DFT results

The reaction N-H* + HfCp(NMe2)3 → N-Hf(C5H5)(NMe2)2* + HNMe2 (HfCp(NMe2)3 = (cyclopentadienyl)tris(dimethylamido)hafnium) at a full inhibitor layer of acetic acid (bound by AcOH + NH2* → C2H3O2* + NH3; 4.3 per nm²), less one molecule per cell, on amorphous Si₃N₄ with 4.3 NH₂ and 4.3 NH per 100 Å² of surface (1.16 nm² cell, gas at 10 Pa) was studied in transition-state theory on rev-vdW-DF2//r2SCAN+rVV10 (remark: not checked against measurements; its edge-sharing tetrahedra may be unusually reactive; one patch of a glass that a learned potential made; the slab has a lower form; with estimated vibrations), where its Arrhenius activation energy of the reaction from the adsorbed state at 250 °C equals 1.38 eV, its base-10 logarithm of the unimolecular rate constant from the adsorbed state in s⁻¹ at 250 °C equals -3.0, its common logarithm of the rate coefficient for the reverse process (per second) at 250 °C equals 8.7 and its log10 of the fraction of impinging molecules that react at 250 °C equals -16.2.
Within transition-state theory on rev-vdW-DF2//r2SCAN+rVV10, the reaction HfCl4 → HfCl3* + Cl* at a full inhibitor layer of (dimethylamino)dimethyl(octyl)silane (bound by SiMe2(nOct)(NMe2) → SiC11H26N* + CH3*; 1.3 per nm²) on bare W(110) (1.48 nm² cell, gas at 10 Pa) (remark: not checked against measurements; from a constrained structure, not a true saddle; the top may be a constrained point on the way into the layer; with estimated vibrations) is found to have an Arrhenius activation energy of the reaction from the adsorbed state at 250 °C of 0.61 eV, a base-10 logarithm of the unimolecular rate constant from the adsorbed state in s⁻¹ at 250 °C of 6.1, a common logarithm of the rate coefficient for the reverse process (per second) at 250 °C of -0.5 and a log10 of the site-normalised forward rate (s⁻¹) at 250 °C, reverse step neglected of -2.7.
The reaction Ru(chd)(CO)3 → Ru(chd)(CO)2* + CO (Ru(chd)(CO)3 = tricarbonyl(1,3-cyclohexadiene)ruthenium) at a full inhibitor layer of (dimethylamino)trimethylsilane (bound by SiMe3(NMe2) + H* → SiC3H9* + C2H7N; 2.8 per nm²) on amorphous SiO2 with 4.1 OH per nm² (1.45 nm² cell, gas at 10 Pa) was studied in transition-state theory on ωB97M-V//r2SCAN+rVV10 (remark: not checked against measurements; from a constrained structure, not a true saddle; one patch of a glass that a learned potential made; the slab has a lower form; with estimated vibrations), where its Arrhenius activation energy of the reaction from the adsorbed state at 250 °C equals 1.86 eV, its base-10 logarithm of the unimolecular rate constant from the adsorbed state in s⁻¹ at 250 °C equals -4.0 and its log10 of the fraction of impinging molecules that react at 250 °C equals -17.0.
Within transition-state theory on optB88-vdW//r2SCAN+rVV10, the reaction Ru(PhEt)(Et-chd) → Ru(PhEt)* + Et-chd (Ru(PhEt)(Et-chd) = (1-ethyl-1,4-cyclohexadiene)(ethylbenzene)ruthenium) on AlN(0001), with NH2 on three in four of the top Al atoms and NH3 on the rest (1.00 nm² cell, gas at 10 Pa) (remark: r2SCAN+rVV10 missed its lab check on sticking probabilities; a lower path may exist; an upper limit; crowded by its periodic images; from a constrained structure, not a true saddle; the polar slab has an unscreened field; with estimated vibrations) is found to have an Arrhenius activation energy of the reaction from the adsorbed state at 250 °C of 2.16 eV and a base-10 logarithm of the unimolecular rate constant from the adsorbed state in s⁻¹ at 250 °C of -10.3.
The reaction RuO3(OH)* + H2 → (RuO3(OH)·H2)* (with its H-H bond parted) on hydroxylated monoclinic ZrO2(-111), with 4.5 bridging OH per nm², carrying the product of O-H* + RuO4 → O-RuO3(OH)* (1.33 nm² cell, gas at 10 Pa) was studied in transition-state theory on HSE06-D3(BJ)//r2SCAN+rVV10 (remark: not checked against measurements), where its Arrhenius activation energy of the reaction from the adsorbed state at 250 °C equals 0.10 eV, its base-10 logarithm of the unimolecular rate constant from the adsorbed state in s⁻¹ at 250 °C equals 10.3, its common logarithm of the rate coefficient for the reverse process (per second) at 250 °C equals -24.8 and its log10 of the fraction of impinging molecules that react at 250 °C equals -3.0.
Within transition-state theory on r2SCAN+rVV10, the reaction SiMe3(NEt2) → C7H18NSi* + H* (by C-H scission; SiMe3(NEt2) = (diethylamino)trimethylsilane) on bare ruthenium(0001) (1.01 nm² cell, gas at 10 Pa) (remark: this method missed its lab check on sticking probabilities) is found to have an Arrhenius activation energy of the reaction from the adsorbed state at 250 °C of 0.23 eV, a log10 of the pre-exponential factor for the reaction from the adsorbed state in s⁻¹ at 250 °C of 11.9, a base-10 logarithm of the unimolecular rate constant from the adsorbed state in s⁻¹ at 250 °C of 9.7, a common logarithm of the rate coefficient for the reverse process (per second) at 250 °C of 2.7 and a log10 of the fraction of impinging molecules that react at 250 °C of 0.0.
The reaction O-H* + WF6 → O-WF5* + HF on amorphous-like RuO₂ layer on Ru(0001) with 3.8 surface OH per nm² (modelling Ru's native oxide) (1.57 nm² cell, gas at 10 Pa) was studied in transition-state theory on rev-vdW-DF2//r2SCAN+rVV10 (remark: this method missed its lab check on sticking probabilities; a lower path may exist; includes a rearrangement of the surface; its electronic state is in doubt; one patch of a glass that a learned potential made; with estimated vibrations), where its Arrhenius activation energy of the reaction from the adsorbed state at 250 °C equals 0.77 eV and its base-10 logarithm of the unimolecular rate constant from the adsorbed state in s⁻¹ at 250 °C equals 5.9.
The reaction O-H* + HfCp(NMe2)3 → O-Hf(C5H5)(NMe2)2* + HNMe2 (HfCp(NMe2)3 = (cyclopentadienyl)tris(dimethylamido)hafnium) at a full inhibitor layer of ethanol (bound by EtOH + OH* → C2H5O* + H2O; 5.9 per nm²) on amorphous HfO2 with 6.7 OH per nm² (1.19 nm² cell, gas at 10 Pa) was studied in transition-state theory on ωB97M-V//r2SCAN+rVV10 (remark: not checked against measurements; a surface atom is drawn up, over an unknown barrier; an unconfirmed saddle; one patch of a glass that a learned potential made; with estimated vibrations), where its Arrhenius activation energy of the reaction from the adsorbed state at 250 °C equals 2.42 eV, its base-10 logarithm of the unimolecular rate constant from the adsorbed state in s⁻¹ at 250 °C equals -15.2, its common logarithm of the rate coefficient for the reverse process (per second) at 250 °C equals 7.6 and its log10 of the fraction of impinging molecules that react at 250 °C equals -26.8.
The reaction RuCp2 → C10H9Ru* + H* (by C-H scission, on the surface's metal atoms; RuCp2 = bis(cyclopentadienyl)ruthenium) at a full inhibitor layer of aniline (bound by aniline → C6H6N* + ½ H2; 4.5 per nm²) on TiN (100), bare (1.78 nm² cell, gas at 10 Pa) was studied in transition-state theory on rev-vdW-DF2//r2SCAN+rVV10 (remark: not checked against measurements; from a constrained structure, not a true saddle; its electronic state is in doubt; with estimated vibrations), where its Arrhenius activation energy of the reaction from the adsorbed state at 250 °C equals 3.73 eV and its base-10 logarithm of the unimolecular rate constant from the adsorbed state in s⁻¹ at 250 °C equals -23.2.
The reaction Ru(EtCp)2 → C14H17Ru* + H* (by C-H scission; Ru(EtCp)2 = bis(ethylcyclopentadienyl)ruthenium) at a full inhibitor layer of butanal (bound by butanal → C4H7O* + ½ H2; 6.1 per nm²) on bare Co(0001) (1.47 nm² cell, gas at 10 Pa) was studied in transition-state theory on rev-vdW-DF2//r2SCAN+rVV10 (remark: not checked against measurements; a structure isn't fully relaxed; from a constrained structure, not a true saddle; the inhibitors move aside, over an unknown barrier; with estimated vibrations), where its Arrhenius activation energy of the reaction from the adsorbed state at 250 °C equals 4.11 eV, its base-10 logarithm of the unimolecular rate constant from the adsorbed state in s⁻¹ at 250 °C equals -26.5 and its log10 of the fraction of impinging molecules that react at 250 °C equals -41.5.
Within transition-state theory on rev-vdW-DF2//r2SCAN+rVV10, the reaction Hf(OtBu)4 → Hf(OtBu)3* + OtBu* (Hf(OtBu)4 = tetrakis(tert-butoxo)hafnium) at a full inhibitor layer of acetylacetone (enol) (bound by Hacac → C5H7O2* + ½ H2; 2.7 per nm²), less one molecule per cell, on bare Cu(111) (1.48 nm² cell, gas at 10 Pa) (remark: not checked against measurements; an unconfirmed saddle; the inhibitors move aside, over an unknown barrier; with estimated vibrations) is found to have an Arrhenius activation energy of the reaction from the adsorbed state at 250 °C of 0.83 eV, a base-10 logarithm of the unimolecular rate constant from the adsorbed state in s⁻¹ at 250 °C of 4.7 and a log10 of the fraction of impinging molecules that react at 250 °C of -8.6.
The reaction Hf(NMe2)4 → C8H23HfN4* + H* (by C-H scission; Hf(NMe2)4 = tetrakis(dimethylamido)hafnium) at a full inhibitor layer of butanethiol (bound by BuSH → C4H9S* + ½ H2; 5.4 per nm²), less one molecule per cell, on bare platinum(111) (1.67 nm² cell, gas at 10 Pa) was studied in transition-state theory on rev-vdW-DF2//r2SCAN+rVV10 (remark: not checked against measurements; an unconfirmed saddle; with estimated vibrations), where its Arrhenius activation energy of the reaction from the adsorbed state at 250 °C equals 1.83 eV, its base-10 logarithm of the unimolecular rate constant from the adsorbed state in s⁻¹ at 250 °C equals -8.4 and its log10 of the fraction of impinging molecules that react at 250 °C equals -21.9.
Within transition-state theory on r2SCAN+rVV10, the reaction Si-H* + PH2(tBu) → Si-PH(tBu)* + H2 (PH2(tBu) = (tert-butyl)phosphine) on Si(110):H with one Si–H bond per top-layer atom (1.25 nm² cell, gas at 10 Pa) (remark: this method missed its lab check on sticking probabilities; with estimated vibrations) is found to have an Arrhenius activation energy of the reaction from the adsorbed state at 250 °C of 1.84 eV, a log10 of the pre-exponential factor for the reaction from the adsorbed state in s⁻¹ at 250 °C of 12.0, a base-10 logarithm of the unimolecular rate constant from the adsorbed state in s⁻¹ at 250 °C of -5.7, a common logarithm of the rate coefficient for the reverse process (per second) at 250 °C of -4.6 and a log10 of the fraction of impinging molecules that react at 250 °C of -19.8.
The reaction O-H* + MoCl5 → O-MoCl4* + HCl at a full inhibitor layer of butanethiol (bound by BuSH + OH* → C4H9S* + H2O; 5.6 per nm²), less one molecule per cell, on Cu2O(100) with 5.6 bridging OH per nm² (a model of copper's native oxide) (1.43 nm² cell, gas at 10 Pa) was studied in transition-state theory on optB88-vdW//r2SCAN+rVV10 (remark: not checked against measurements; with estimated vibrations), where its Arrhenius activation energy of the reaction from the adsorbed state at 400 °C equals 1.06 eV, its base-10 logarithm of the unimolecular rate constant from the adsorbed state in s⁻¹ at 400 °C equals 5.3, its common logarithm of the rate coefficient for the reverse process (per second) at 400 °C equals 9.3 and its log10 of the fraction of impinging molecules that react at 400 °C equals -4.2.
Within transition-state theory on optB88-vdW//r2SCAN+rVV10, the reaction O-H* + MoCp2H2 → O-MoH2(C5H5)* + CpH (MoCp2H2 = bis(cyclopentadienyl)dihydridomolybdenum) at a full inhibitor layer of bis(dimethylamino)dimethylsilane (bound by SiMe2(NMe2)2 + H* → SiC4H12N* + C2H7N; 1.8 per nm²), less one molecule per cell, on amorphous Al₂O₃ film surface with an areal OH density of 7.2/nm² (1.11 nm² cell, gas at 10 Pa) (remark: not checked against measurements; one patch of a glass that a learned potential made; the slab has a lower form; with estimated vibrations) is found to have an Arrhenius activation energy of the reaction from the adsorbed state at 250 °C of 1.74 eV, a base-10 logarithm of the unimolecular rate constant from the adsorbed state in s⁻¹ at 250 °C of -5.3, a common logarithm of the rate coefficient for the reverse process (per second) at 250 °C of 7.2 and a log10 of the fraction of impinging molecules that react at 250 °C of -10.9.
The reaction [C4H10N]* + MoCl5 → Cl* + [C4H10N]MoCl4 at a full inhibitor layer of butylamine (bound by BuNH2 → C4H10N* + ½ H2; 5.9 per nm²) on bare molybdenum(110) (1.54 nm² cell, gas at 10 Pa) was studied in transition-state theory on r2SCAN+rVV10 (remark: not checked against measurements; each molecule is taken to wait as the bound ion; from a constrained structure, not a true saddle; the adsorbed precursor is ionized, so this holds only at about one per cell; the top may be a constrained point on the way into the layer; with estimated vibrations), where its Arrhenius activation energy of the reaction from the adsorbed state at 400 °C equals 1.89 eV, its log10 of the pre-exponential factor for the reaction from the adsorbed state in s⁻¹ at 400 °C equals 12.4 and its base-10 logarithm of the unimolecular rate constant from the adsorbed state in s⁻¹ at 400 °C equals -1.8.